{"formula": "a-InGaZnO₄ (cooling rate 270 K/ps)", "case": "O vacancy holding one H (charge 0; as H on metal; the missing O was bonded to 2 In and 2 Zn; nearest metals Zn at 1.7 Å, Zn at 1.8 Å, Ga at 2.7 Å, In at 2.7 Å and Ga at 3.3 Å)", "xc": "LAK on r2SCAN geometries", "remark": "not checked against measurements; a learned potential made the glass; it may ionize in a larger cell; this form is never the stable one in HSE06", "square root of the second central moment of the full EPR spectrum due to In, Ga and H hyperfine interactions [mT]": 722.2, "standard deviation of the complete electron paramagnetic resonance line shape from hyperfine coupling to all indium, gallium and hydrogen nuclei but the single largest contributor [mT]": 14.9, "participation ratio (PR) of the spin density as a fraction of a roughly 170-atom cell": 0.032}
{"formula": "In-Ga-Zn oxide (amorphous, 2:3:1 metal atomic ratio)", "case": "O vacancy (charge +1)", "xc": "HSE06 on r2SCAN geometries", "remark": "not checked against measurements; a learned potential made the glass; such forms are almost never the stable ones; some sites may ionize in a larger cell; some sites aren't minima in HSE06", "σ of the entire EPR pattern (In, Ga and H hfs), avg. of 28 sites [mT]": 231.6, "rms width of the whole ESR spectrum from In, Ga and H hyperfine splittings (smallest of 28 sites) [mT]": 9.3, "highest root-mean-square width of the overall ESR hyperfine envelope from In, Ga and H nuclei among 28 sites [mT]": 720.9, "site-to-site variability (1σ) of the overall EPR envelope width, taken as a standard deviation, from In, Ga and H hyperfine structure (28 sites) [mT]": 212.5}
{"formula": "non-crystalline In-Ga oxide of metal composition In:Ga = 1:5", "case": "O vacancy holding one H (charge 0; as H on metal; the missing O was bonded to 3 Ga; nearest metals Ga at 1.8 Å, Ga at 2.1 Å, Ga at 2.1 Å, In at 3.2 Å and Ga at 3.4 Å)", "xc": "LAK on r2SCAN geometries", "remark": "not checked against measurements; a learned potential made the glass; it may ionize in a larger cell; this form is never the stable one in HSE06", "square root of the second central moment of the full EPR spectrum due to In, Ga and H hyperfine interactions [mT]": 79.5, "standard deviation of the complete electron paramagnetic resonance line shape from hyperfine coupling to all indium, gallium and hydrogen nuclei but the single largest contributor [mT]": 22.7, "participation ratio (PR) of the spin density as a fraction of a roughly 180-atom cell": 0.045}
{"formula": "non-crystalline In-Zn oxide of metal composition In:Zn = 5:1", "case": "O vacancy holding one H (charge 0; as H on metal; the missing O was bonded to 3 In; nearest metals In at 2.1 Å, In at 2.1 Å, In at 2.2 Å, In at 3.1 Å and Zn at 3.5 Å)", "xc": "HSE06 on r2SCAN geometries", "remark": "not checked against measurements; a learned potential made the glass; the structure isn't a minimum in HSE06; it may ionize in a larger cell; this form is never the stable one in HSE06", "square root of the second central moment of the full EPR spectrum due to In, Ga and H hyperfine interactions [mT]": 313.3, "standard deviation of the complete electron paramagnetic resonance line shape from hyperfine coupling to all indium, gallium and hydrogen nuclei but the single largest contributor [mT]": 80.2, "participation ratio (PR) of the spin density as a fraction of a roughly 170-atom cell": 0.044}
{"formula": "amorphous In-Ga-Zn oxide (In:Ga:Zn = 1:3:2)", "case": "O vacancy holding one H (charge 0; as H on metal; the missing O was bonded to 2 Ga and 1 Zn; nearest metals Ga at 2.0 Å, Zn at 2.0 Å, Ga at 2.1 Å, Ga at 3.4 Å and Zn at 3.9 Å)", "xc": "LAK on r2SCAN geometries", "remark": "not checked against measurements; a learned potential made the glass; this form is never the stable one in HSE06", "square root of the second central moment of the full EPR spectrum due to In, Ga and H hyperfine interactions [mT]": 163.3, "standard deviation of the complete electron paramagnetic resonance line shape from hyperfine coupling to all indium, gallium and hydrogen nuclei but the single largest contributor [mT]": 18.4, "participation ratio (PR) of the spin density as a fraction of a roughly 170-atom cell": 0.019}
{"formula": "amorphous In2O3", "case": "O vacancy with one H 3.3 Å away (charge 0; as H on metal; the missing O was bonded to 3 In; the metals nearest to the vacant site are In at 1.6 Å, In at 2.1 Å, In at 2.4 Å, In at 3.1 Å and In at 3.8 Å)", "xc": "LAK on r2SCAN geometries", "remark": "not checked against measurements; a learned potential made the glass; this form is never the stable one in HSE06", "square root of the second central moment of the full EPR spectrum due to In, Ga and H hyperfine interactions [mT]": 206.0, "standard deviation of the complete electron paramagnetic resonance line shape from hyperfine coupling to all indium, gallium and hydrogen nuclei but the single largest contributor [mT]": 128.3, "participation ratio (PR) of the spin density as a fraction of a roughly 180-atom cell": 0.059}
{"formula": "In-Ga-Zn oxide (amorphous, 1:1:2 metal atomic ratio)", "case": "O vacancy with one H 2.2 Å away (charge 0; as H on metal; the missing O was bonded to 2 Ga and 1 Zn; the metals nearest to the vacant site are Ga at 1.9 Å, Zn at 2.5 Å, Ga at 2.7 Å, Zn at 3.1 Å and Zn at 3.2 Å)", "xc": "LAK on r2SCAN geometries", "remark": "not checked against measurements; a learned potential made the glass; this form is never the stable one in HSE06", "square root of the second central moment of the full EPR spectrum due to In, Ga and H hyperfine interactions [mT]": 85.2, "standard deviation of the complete electron paramagnetic resonance line shape from hyperfine coupling to all indium, gallium and hydrogen nuclei but the single largest contributor [mT]": 4.1, "participation ratio (PR) of the spin density as a fraction of a roughly 160-atom cell": 0.032}
{"formula": "amorphous Ga2O3", "case": "O vacancy with one H 2.5 Å away (charge 0; as H on metal; the missing O was bonded to 3 Ga; the metals nearest to the vacant site are Ga at 1.8 Å, Ga at 1.8 Å, Ga at 2.5 Å, Ga at 3.1 Å and Ga at 3.4 Å)", "xc": "HSE06 on r2SCAN geometries", "remark": "not checked against measurements; a learned potential made the glass; this form is never the stable one in HSE06", "square root of the second central moment of the full EPR spectrum due to In, Ga and H hyperfine interactions [mT]": 110.2, "standard deviation of the complete electron paramagnetic resonance line shape from hyperfine coupling to all indium, gallium and hydrogen nuclei but the single largest contributor [mT]": 14.4, "participation ratio (PR) of the spin density as a fraction of a roughly 180-atom cell": 0.029}